Computed values

Crystal  Space group  Case  Functional  Remark  Result  experimental value
alpha-cristobalite SiO2(101) with mixed OSiMe3/OH termination (2.4 and 2.4 groups/nm², respectively)  -  band of the bend of OH bonded to Si (mixed with the rock of CH3 bonded to Si; Si-O stretch of OH bonded to Si; 2 modes per cell), cell area 1.6 nm²  r2SCAN+rVV10  not checked against measurements; one of several forms of this termination; less sure, as it couples to atoms that were held  infrared band strength per cell for out-of-plane polarisation 29 km/mol  -
rhombohedral Sb2Te3  -  Na_i defect  DD-RSH-CAM  -  r_min(Na–Te), charge state q = +1 3.02 angstrom  -
bare (0001) face of ruthenium  -  reaction RuO4 → RuO3* + O* at a full inhibitor layer of butylamine (bound by BuNH2 → C4H10N* + ½ H2; 2.5 per nm²), supercell area 1.57 nm², p_gas = 10 Pa  transition-state theory on rev-vdW-DF2//r2SCAN+rVV10  not checked against measurements; from a constrained structure, not a true saddle; its electronic state is in doubt; with estimated vibrations  Arrhenius activation energy at 250 °C, relative to the adsorbed state 0.57 eV; decadic logarithm of the rate coefficient in s⁻¹ for reaction out of the adsorbed state at 250 °C 7.7; lg(k_rev/s⁻¹), T = 250 °C 9.5; log₁₀ of the forward reaction rate per surface site (s⁻¹) at 250 °C, back reaction ignored 4.3  -
m-HfO2  -  H_i–F_i pair, charge 0, C1 symmetry, local vibrational mode: the highest of 2, mainly a stretch of O-H  RPBE at r2SCAN's lattice  -  harmonic frequency ω 3520 1/cm  -
an extra Ca atom in amorphous sp²-bonded BN  -  Fermi level at mid-gap  PBEsol on r2SCAN geometries  not checked against measurements; the glass is a bond-switching model; no lower charge was tried; the guest binds to a flaw of the glass in some cells  lowest-energy charge state 0.00 e  -
am-InGaZnO4  -  In atom (bonded to 5 O; to 6 O without the defect; 2.50 Å from the defect) at an O vacancy holding two H (charge +2; as one H on metal and a hydroxyl; the missing O was bonded to 1 In, 1 Ga and 1 Zn; nearest metals Zn at 1.9 Å, Ga at 2.0 Å, In at 2.5 Å, Ga at 2.7 Å and Ga at 3.1 Å)  r2SCAN  such values missed their lab check, which had only other elements; a learned potential made the glass  ¹¹⁵In nuclear quadrupole coupling constant (C_Q) 247 MHz; asymmetry parameter of the nuclear quadrupole interaction 0.25  -
4H-SiC  P63mc  B on Si's site next to a vacancy of C, on the hexagonal site of C and the quasi-cubic site of Si, net spin 0 μB at charge +1 and 1 μB at charge 0, in a metastable form at charge +1  r2SCAN  such barriers missed their lab check, and real ones can be far lower  classical electron-capture energy barrier from the crossing of the configuration-coordinate curves, initial charge +1 0.27 eV; Marcus barrier for electron capture in charge state +1 0.13 eV; classical thermal barrier for hole capture from the 1D configuration-coordinate model, starting charge state 0 0.97 eV; activation barrier for capture of a hole at charge 0, Marcus model 0.86 eV  -
bare (110) face of tungsten  -  reaction Mo(CO)6 → Mo(CO)5* + CO* at a full inhibitor layer of 1-hexyne (bound by BuCCH → C6H9* + ½ H2; 5.4 per nm²), supercell area 1.48 nm², p_gas = 10 Pa  transition-state theory on optB88-vdW//r2SCAN+rVV10  not checked against measurements; from a constrained structure, not a true saddle; with estimated vibrations  Arrhenius activation energy at 250 °C, relative to the adsorbed state 4.90 eV; decadic logarithm of the rate coefficient in s⁻¹ for reaction out of the adsorbed state at 250 °C -37.3; log10 of the reaction probability per impingement at T = 250 °C -49.1  -
an isolated pair of neutral Ba and Bi atoms  -  lowest electronic state found, relative to the separate atoms  scalar-relativistic MP2  not checked against measurements  potential energy of interaction with the atoms 1 Å apart 407.1 eV; potential energy of interaction with the atoms 1.1 Å apart 268.7 eV  -
diamond cubic Si  -  Sc_Si defect, spin magnetic moments of 1 and 0 μB in charge states 0 and -1, respectively  DD-r2SCAN  from an extrapolated curve; such values missed their lab check  lattice relaxation energy in charge state 0, starting from the relaxed structure of charge state -1 0.23 eV; Huang–Rhys factor for lattice relaxation after the charge-state change -1 → 0, evaluated in charge state 0 18  -
reaction Zr(N(CH3)2)2(Cp)* → Zr(N(CH3)2)(Cp)* + N(CH3)2* on Si-terminated ZrSi2(021) (axes c < a < b)  -  -  rev-vdW-DF2  this method puts whole depositions too far uphill  reaction energy with each species adsorbed separately -0.84 eV  -
gas-phase reaction NHBr2 → NBr2 + H  -  -  PBE0-D3(BJ)  -  r(N-H), leaving ligand, reactant geometry 1.019 angstrom; Wiberg-Mayer bond order to the leaving group (total) 0.87; relaxed force constant of the cleaved bond, before cleavage 674 N/m; Q_Bader(L), L = leaving ligand, reactant geometry 0.41 e; ΔE_elec for dissociation into unrelaxed fragments 361 kJ/mol  -
Cu(111) (clean surface)  -  ordered monolayer of the thiol C11H25NS (R-SH → RS* + ½ H2, R = 11-aminoundecyl), surface density 4.55 molecules per nm², 1 in each cell  optB88-vdW on rev-vdW-DF2 geometries  this kind of calculation missed its lab check; without the metal adatoms that real thiolates bind; such changes were mostly too negative; noisy by about 0.05 eV  ΔΦ -1.40 eV  -
gaseous IrBr3  -  -  r2SCAN-D4//PBE0-D3(BJ)  a ground state's spin is unsure  relative energy of the singlet state with respect to the triplet 20.4 kJ/mol; energy of the quintet relative to the triplet 23.5 kJ/mol  -
N-for-O substitution in amorphous In-Ga oxide with 2 In to every 1 Ga  -  O site with Ga–O bonds of 1.85 and 2.23 Å and In–O bonds of 2.17 and 2.18 Å before substitution  HISS  a learned potential made the glass; not checked against measurements, and a related check on crystals missed; a single hole may be bound too weakly; one site in one model  effective two-electron correlation energy (U_eff) 0.08 eV  -
adsorbate-free Mo (110) facet  -  C atom (in C10H14CuO4; bonded to H and 2 C, and to Mo of the surface) of the adsorbed product of the step Cu(acac)2 → Cu(acac)* + acac*, adsorbate coverage of 0.89 per nm²  r2SCAN on r2SCAN+rVV10 geometries  the product may have lower forms  Q_Bader of C (ground state) -0.17 e; q_Bader(C) with the core hole (hole charge included) -1.28 e; core-hole-induced increase in the adsorbate's Bader electron count (overestimates CT) 0.87  -
the reaction cyclo[CH(Si)CHCHCHCH]* → (Cp)* + Si* on Ru/Si-terminated CsCl-type RuSi(110)  -  -  optB88-vdW//rev-vdW-DF2  not checked against measurements  reaction energy with each species adsorbed separately 0.29 eV  -
gas-phase reaction Zr(NHEt)(NMe2)3 → Zr(NH2)(NMe2)3 + C2H4  -  -  PBE0-D3(BJ)  -  magnitude of the imaginary frequency at the transition state 1094 1/cm; C···H separation in the TS structure for the bond undergoing scission 1.698 angstrom; N···C separation in the TS structure for the bond undergoing scission 1.539 angstrom; N-H distance of the forming bond at the TS 1.157 angstrom  -
shorted MIM capacitor with a wurtzite Al0.67Sc0.33N(0001) dielectric and Pt(111) electrodes  -  8 cation planes thick, ordered alloy with zigzag chains of the rarer cation, fcc Pt strained to fit the film, abrupt single-domain model, with Al in place of all the outermost cations at its top interface, polarized away from the top interface  RPBE on r2SCAN+rVV10 geometries  not checked against measurements  top-interface n-type SBH change from its stoichiometric value 0.07 eV  -
gas-phase reaction HfI4 + SiH3OH → Hf(OSiH3)I3 + HI  -  second reactant: a molecular model of a lone silanol, in its smallest model; surface modeled: silica  PBE0-D3(BJ)//ωB97X-D3(BJ)  not checked against measurements  H(products) − H(reactants) at 298 K -24.9 kJ/mol  -
a-Al2O3 with an OH site density of 7.2 sites/nm²  -  bis(ethylbenzene)molybdenum adsorbed on a full inhibitor layer of acetic acid (bound by AcOH + OH* → C2H3O2* + H2O; 5.4 per nm²), less one molecule per cell,, supercell area 1.11 nm², p_gas = 10 Pa  transition-state theory on r2SCAN+rVV10  not checked against measurements; one patch of a glass that a learned potential made; the reference layer relaxed to a lower form; the slab has a lower form; with estimated vibrations  log₁₀ of the equilibrium fractional surface coverage of the undissociated molecule at 250 °C, reactions excluded -9.1  -
Mn substituting for Ru at the Σ3 (112)[1-10] symmetric tilt grain boundary in CsCl-type RuAl  -  2.29 at/nm² of solute  LDA + Landauer transport  the same calculation in r2SCAN missed its lab check on pure metals' clean boundaries; what a magnetic solute adds depends strongly on the functional; may not be converged  spin-up specific resistance 1.76 fΩ m²; spin-down channel area-specific resistance 1.86 fΩ m²  -
Cu2O(100) model of the Cu native oxide, with 5.6 bridging OH sites per nm²  -  tetrakis(dimethylamido)molybdenum adsorbed, supercell area 1.43 nm², p_gas = 10 Pa  transition-state theory on rev-vdW-DF2//r2SCAN+rVV10  not checked against measurements  log₁₀ of the equilibrium fractional surface coverage of the undissociated molecule at 250 °C, reactions excluded -6.3  -
3-hexyne adsorbed on Co(0001), with a full layer of H in fcc hollows  -  coverage 1.19 per nm², reacted: C6H12 (with H2 from the surface, unbound)  rev-vdW-DF2  not checked against measurements; other products may be lower  E_ads for reactive adsorption from the gas phase (negative if exothermic) -1.61 eV  -
the gas-phase ion-pair formation e⁻ + SiCl(OSiH3) → Si(OSiH3)⁺ + Cl⁻ + e⁻  -  -  CCSD(T)//ωB97X-D3(BJ)  not checked against measurements  thermochemical threshold E_th(0 K) 7.33 eV  -
tetragonal La2Rh2Cd intermetallic  P4/mbm  after r2SCAN structural relaxation  HSE06  -  ⟨v_F⟩ 4.37 ×10⁵ m/s  -
gaseous RhCp(CO)(PH3)  -  name: carbonyl(cyclopentadienyl)(phosphine)rhodium  ωB97M-V without VV10//ωB97X-D3(BJ)  -  net dipole moment 2.36 D  -
amorphous Si3N4 with 4.3 NH2 and 4.3 NH per nm²  -  reaction [C2H3O2]* + MoF6 → F* + [C2H3O2]MoF5 at a full inhibitor layer of acetic acid (bound by AcOH + NH2* → C2H3O2* + NH3; 4.3 per nm²), 1.16 nm² cell, gas at 10 Pa  transition-state theory on HSE06-D3(BJ)//r2SCAN+rVV10  not checked against measurements; from a constrained structure, not a true saddle; its edge-sharing tetrahedra may be unusually reactive; its electronic state is in doubt; one patch of a glass that a learned potential made; the slab has a lower form; with estimated vibrations  log10(net TOF / s⁻¹) at 250 °C, without competing reactions -8.7; log10(net TOF / s⁻¹) at 400 °C, without competing reactions -6.8; log10(net TOF / s⁻¹) at 550 °C, without competing reactions -5.6  -
tetragonal platinum silicide Pt2Si  I4/mmm  (103) facet, outer planes as cut: Pt/Pt/Si/Pt at depths of 0.0/0.9/1.3/1.8 Å, axes: 4.0 × 4.0 × 6.0 Å  optB88-vdW//rev-vdW-DF2  not checked against measurements  E_vac − E_F 5.54 eV  Pt2Si (I4/mmm): work function 5.6 eV
orthorhombic zirconium oxide ZrO2  Pca21  Mn_Zr defect  r2SCAN  this charge state isn't settled  Bader charge on Mn for defect charge state q = +3 2.13 e; Bader charge on Mn for defect charge state q = +1 2.01 e  -
IrH(PF3)4 adsorbed on Si-terminated IrSi(011) (axes b < a < c) precovered with 5.1 Cl per nm²  -  surface cell area 1.57 nm²  RPBE//rev-vdW-DF2  the same calculation in rev-vdW-DF2 missed its lab check on clean surfaces  adsorbate binding energy (negative = attractive) 0.35 eV  -
zinc-blende AsGa  F-43m  P_Ga defect, net magnetization 1 μB (q = +1), 0 μB (q = 0), metastable geometry for q = 0  HISS  the same atoms are lower as another defect  ΔQ (+1/0) 1.92 amu^½ Å; maximum atomic displacement between charge states +1 and 0 0.09 angstrom  -